Within HSE, the (101) surface of SrGaAlS4 in P4/nbm (9.2 Å film) is found to have a mean distance to the nearest neighbour of 2.311 Å, a distance between the film's outermost nuclei of 8.476 Å and a shortest distance between two atoms of 2.101 Å.